Simulation summary

compound  case  functional  remark  result
unpassivated (010)-oriented NiSi (Pnma axes, with b the smallest lattice constant)  reaction HfCl4 → HfCl3* + Cl* at a full inhibitor layer of butanethiol (bound by BuSH → C4H9S* + H*; 4.4 per nm²), less one molecule per cell,, A = 1.13 nm² per cell  r2SCAN+rVV10  other bonds change too; the reference layer relaxed to a lower form; the slab has a lower form  Hf–Cl distance of the forming or breaking bond in the activated complex 3.36 angstrom; Hf–Si distance of the forming or breaking bond in the activated complex 2.82 angstrom; Cl–Si distance of the forming or breaking bond in the activated complex 3.28 angstrom
bare Cu(111)  reaction HfCpCl3 → Hf(C5H5)Cl2* + Cl* (HfCpCl3 = trichloro(cyclopentadienyl)hafnium) at a full inhibitor layer of butanethiol (bound by BuSH → C4H9S* + ½ H2; 6.1 per nm²), less one molecule per cell,, 1.48 nm² cell  r2SCAN+rVV10  -  Hf–Cl distance of the forming or breaking bond in the activated complex 3.22 angstrom; Cl–Cu distance of the forming or breaking bond in the activated complex 2.49 angstrom
clean (111) facet of Pt  reaction HfCl4 → HfCl3* + Cl* at a full inhibitor layer of acetylacetone (enol) (bound by Hacac → C5H7O2* + ½ H2; 2.4 per nm²), A = 1.67 nm² per cell  r2SCAN+rVV10  -  Hf–Cl distance of the forming or breaking bond in the activated complex 3.52 angstrom; Cl–Pt distance of the forming or breaking bond in the activated complex 2.41 angstrom